## BaScAuS3 [P21/m], (010) surface, 7.8 Å film
HISS results
electron affinity χ: 2.9 eV

## BiSeBr, Sb atom occupying a Se lattice site (SbSe) in a sheet, 1-in-12 replacement
rev-vdW-DF2 results
total spin moment ms of the cell: 1 Bohr magnetons
maximum local spin moment: 0.140 Bohr magnetons

## orthorhombic MnB [Cmcm], Zr atom occupying a Mn lattice site (ZrMn), 1-in-12 replacement
PBEsol+DMFT results
maximum dynamically screened moment of a d shell in the paramagnetic state: 1.584 Bohr magnetons
highest instantaneous on-site magnetic moment of the d electrons: 2.405 Bohr magnetons

## cubic YCu3O4 [Pm-3n], neutral Y vacancy (VY), cell size N_atoms = 32
PBEsol+DMFT results
maximum dynamically screened moment of a d shell in the paramagnetic state: 0.662 Bohr magnetons
highest instantaneous on-site magnetic moment of the d electrons: 0.879 Bohr magnetons

## Tl2Cu2ZrS4 [C2/m]
r2SCAN results
electron effective mass m*: 0.46 m_e

## tetragonal TiRuZn [I4mm], neutral Zn-on-Ru antisite defect (ZnRu), 27-atom simulation cell, with respect to the elemental phases
HSE06 results
remark: doubtful: it includes the strain energy of another functional's geometry
defect formation enthalpy ΔHf: 2.5 eV

## orthorhombic MnNi5AlGa [Fmm2]
PBEsol results
ρ: 8.178 g/cm³
nearest-neighbor distance averaged over all atoms: 2.463 angstrom
average distance between Ga and its 12 nearest neighbours: 2.518 angstrom
average distance between Al and its 12 nearest neighbours: 2.518 angstrom

## monoclinic Ag2MnF6 [C2/m], O atom occupying a F lattice site (OF) (site 2 of 2), 16.7% O substitution
PBEsol results
total spin moment ms of the cell: 2 Bohr magnetons
maximum local spin moment: 2.119 Bohr magnetons

## tetragonal BaCo6As4 (101) surface [I4/mmm], d_slab = 3.7 Å
PBEsol results
remark: doubtful
surface energy per unit area: 1.4 J/m²

## orthorhombic AgCu3 (110) surface [Imma], d_slab = 7.9 Å
optPBE-vdW results
remark: doubtful: it includes the strain energy of another functional's geometry
surface energy per unit area: 1.3 J/m²

## IrCuIn4 [Fmmm], Ni substituting for Cu, 1 in 4
r2SCAN results
remark: doubtful: it includes the strain energy of another functional's geometry
energy of substitution: -0.3 eV

## monoclinic AgAs2 (110) surface [P21/c], d_slab = 11.9 Å
TASK results
calculated electronic band gap: 0.0 eV

## tetragonal Nb5Cr4Al (101) surface [P4/mmm], d_slab = 12.2 Å
r2SCAN results
work function φ: 4.0 eV

## orthorhombic Sr2In3 (100) surface [Fdd2], d_slab = 11.3 Å
PBEsol results
surface energy per unit area: 0.7 J/m²

## orthorhombic ordered Cd0.8Zn0.2Se0.4Te0.6 [Imm2], neutral Cd vacancy (VCd) (site 3 of 4), cell size N_atoms = 30
HSE06 results
calculated largest energy gap near the Fermi level: 1.268 eV
calculated ε(lowest unoccupied) − ε(highest occupied): 0.000 eV

## orthorhombic WSTe [Pmma], 2D form, 3 layers thick
LDA results
electron affinity χ: 4.1 eV

## Zr5Ti3N8 [Cmm2], Hf substituting for Zr (site 1 of 4), 1 in 10
PBEsol results
N(E) within ~0.4 eV of EF: 0.371 states/eV per atom

## AlGa3P2As2 [P-1]
HSE06 results
calculated electronic band gap: 1.1 eV

## tetragonal Pt5Cu [P4/mmm]
HSE06 results
calculated electronic band gap: 0.0 eV

## CaCu8As4 [I4/m]
r2SCAN results
cell parameter a: 10.27 angstrom
cell parameter along the c axis: 3.832 angstrom
ρ: 6.970 g/cm³
nearest-neighbor distance averaged over all atoms: 2.509 angstrom
shortest nearest-neighbor distance: 2.448 angstrom

## ScInAlN3 [P3m1], Pb substituting for In (site 1 of 2), 1 in 6
HSEsol results
calculated largest energy gap near the Fermi level: 1.079 eV
calculated ε(lowest unoccupied) − ε(highest occupied): 0.000 eV

## tetragonal ordered Hf0.5Zr2.5Ru2 (110) surface [P4/mmm], d_slab = 9.1 Å
HSE06 results
work function φ: 4.1 eV

## orthorhombic V2WSi6 [C222]
PBEsol results
atomic volume: 13 Å3/atom

## monoclinic ZnSnPSb (010) surface [Cc], d_slab = 4.2 Å
r2SCAN results
surface energy per unit area: 0.5 J/m²